{"compound": "InBPSb", "space_group": "P3m1, no. 156", "system": "(11-20) slab, 5.8 Å thick film", "method": "PBEsol", "electron affinity χ [eV]": 4.70}